First-principles data

We ran r2SCAN on EuIrIn4 [No. 51] and found that its magnetic moment per atom is 0.00 μB per atom.
When Ag2Ni2PtO6 [No. 12] is calculated with r2SCAN+U, the intraband plasma frequency is 1.59 eV, the square root of the mean-square Fermi velocity is 1.87 ×10⁵ m/s, the bulk resistivity × electron mean free path is 39.3 ×10⁻¹⁶ Ω m², the lowest Drude plasma frequency is 1.44 eV, the maximum plasma energy ħω_p is 1.68 eV and the ρλ product along the best axis is 34.5 ×10⁻¹⁶ Ω m².
We ran r2SCAN+rVV10 on Rb2HgSnSe4 [I-42m] and found that its shear modulus G is 14.0 GPa, its Young's modulus of elasticity is 35.2 GPa, its negative ratio of transverse to axial strain is 0.26, its mass density is 5.58 g/cm^3, its hydrostatic bulk modulus is 24.0 GPa and its elastic anisotropy (universal index) is 0.53.
We ran r2SCAN on Ti6MnTe2 [P-62m] and found that its elastic modulus c11 is 193 GPa, its elastic modulus c12 is 109 GPa, its elastic modulus c13 is 74.9 GPa, its elastic modulus c33 is 144 GPa and its elastic modulus c44 is 72.2 GPa.
When NaNiNpS3 [No. 63] is calculated with r2SCAN, the principal component of the electric field gradient at the sodium site is -0.28 ×10²¹ V/m², the asymmetry parameter η of the Na EFG tensor is 0.24, the Na NQCC (absolute value) is 0.713 MHz, the frequency of the uppermost Na NQR line is 0.360 MHz, the principal component of the electric field gradient at the nickel site is 2.98 ×10²¹ V/m² and the asymmetry parameter η of the Ni EFG tensor is 0.37.
When Rb3CuCd2F9 [No. 12] is calculated with r2SCAN, the volume is 15.9 Å³/atom.
When Tl4CdU3O12 [No. 229] is calculated with r2SCAN, the mean Bader atomic volume of thallium is 25.2 Å3, the mean Bader atomic volume of cadmium is 14.9 Å3, the mean Bader atomic volume of uranium is 14.0 Å3 and the mean Bader atomic volume of oxygen is 13.7 Å3.
When Tl2PbCl8 [No. 12] is calculated with r2SCAN+rVV10, the volume is 28.4 Å³/atom.
We ran r2SCAN on PaCu4Al2 [No. 139] and found that its mean ε2 over 800–2500 nm (interband only, no Drude term) is 38.
We ran r2SCAN on Ta5VMn4 [No. 123] and found that its largest local spin moment inside an integration sphere is 0.69 μB.
When Cu2NiS3 [No. 9] is calculated with r2SCAN, the largest local spin moment inside an integration sphere is 0.95 μB and the energy of the lowest competing magnetic order relative to the lowest altermagnetic order is -4.1 meV per magnetic atom.
We ran r2SCAN+rVV10 on Na2La2PaSe6 [C2/m] and found that its volume is 29.8 Å³/atom.
We ran r2SCAN+rVV10 on GeSCl [No. 8] and found that its energy above the ground-state hull is 48 meV/atom, its cohesion energy is 3.45 eV/atom and its mass density is 2.93 g/cm^3.
When KRaBiO4 [No. 107] is calculated with r2SCAN, the splitting of the top two valence bands is 0.00 eV.
We ran r2SCAN on Rb3NpF8 [I4/mmm] and found that its magnetic moment per atom is 0.17 μB per atom.
We ran r2SCAN+U on Ag3Ni3PtO8 [No. 12] and found that its intraband plasma frequency is 1.78 eV, its square root of the mean-square Fermi velocity is 2.54 ×10⁵ m/s, its bulk resistivity × electron mean free path is 41.1 ×10⁻¹⁶ Ω m², its lowest Drude plasma frequency is 1.55 eV, its maximum plasma energy ħω_p is 1.94 eV and its ρλ product along the best axis is 36.3 ×10⁻¹⁶ Ω m².
When BaAu6Sb2 [P4/mmm] is calculated with r2SCAN, the number of electrons in occupied 5p states per Ba atom is 6.0, the band center ε_5p − EF of occupied Ba states is -14.37 eV, the number of electrons in occupied 5d states per Au atom is 9.8, the band center ε_5d − EF of occupied Au states is -4.50 eV, the number of electrons in occupied 5s states per Sb atom is 1.8 and the band center ε_5s − EF of occupied Sb states is -9.82 eV.
We ran r2SCAN on NbV2Rh3 [No. 123] and found that its optical dielectric constant (real part, 633 nm) is -0.51 and its Im(ε) at 633 nm is 40.
When ordered HgTe0.75S0.25 [No. 115] is calculated with r2SCAN+rVV10, the principal component of the electric field gradient at the sulfur site is -4.85 ×10²¹ V/m², the asymmetry parameter η of the S EFG tensor is 0.00, the S NQCC (absolute value) is 8.14 MHz and the frequency of the uppermost S NQR line is 4.07 MHz.
We ran r2SCAN on Hf2MoIr [P4/mmm] and found that its elastic modulus c11 is 298 GPa, its elastic modulus c12 is 142 GPa, its elastic modulus c13 is 153 GPa, its elastic modulus c33 is 291 GPa, its elastic modulus c44 is 80.4 GPa and its elastic modulus c66 is 120 GPa.
We ran r2SCAN shifted to the HSE06 gap on SrCaSi [Pnma] and found that its RI (long-wavelength limit) is 3.51, its ε_inf is 12.3, its refractive index at 589 nm is 4.30, its static electronic birefringence is 0.014, its birefringence at 589 nm is 0.888 and its threshold energy for direct absorption of 1 per micrometer is 0.89 eV.
When K2WO2F4 [No. 12] is calculated with HSE06, the theoretical direct band gap is 4.20 eV, the theoretical band gap with SOC is 4.18 eV and the theoretical direct gap Eg,dir with spin-orbit coupling included is 4.19 eV.
We ran r2SCAN+rVV10 on AcIF2 [P-3m1] and found that its ab-plane effective electron mass is 0.69 m_e and its me*[001] is 1.1 m_e.
When C32H30O8S2 [No. 2] is calculated with r2SCAN + SOC, the SOC-induced valence-band spin splitting is 0.00 meV, the spin-splitting parameter α of the valence band is 0.00 eV Å, the magnitude of the conduction-band spin splitting is 0.00 meV and the spin-splitting strength α in the conduction band is 0.00 eV Å.